Computed values

Calculations on Ge on Si's site in alpha-quartz SiO2 (space group P3221) (charge -1, spin 1/2, about C1 symmetry, nucleus: Ge with 4 O at 1.80 to 1.92 Å, part of the defect and with the most spin) with DFT-HSE06 (remark: a lower, rearranged state exists; the isotropic part lacks core polarization) yield an isotropic ⁷³Ge hyperfine constant of -766 MHz and an anisotropic ⁷³Ge hyperfine coupling constant b (A∥ = a + 2b) of -12.2 MHz.
Calculations on the initial uptake of PCl3 with no inhibitor on unpassivated Si(100) with a p(2×2) asymmetric-dimer structure compared to a-HfO₂ with 6.7 OH sites per square nanometer (precursor at 10 Pa) with transition-state theory on r²SCAN+rVV10 (no better than guessing on published processes) (remark: this method missed its lab check on sticking probabilities; first steps on ideal surfaces, not a film's selectivity; one patch of a glass that a learned potential made; the limits are for a further step that takes 1 s or no time; this approach missed its lab check on selectivity; uptake on bare Si may be too high) yield a lower bound on log10 of the uptake rate on bare silicon relative to HfO₂ at 500 °C of 2.8 and an upper limit on the base-10 logarithm of the ratio of precursor uptake rates on bare silicon versus HfO₂ at 500 °C of 3.9.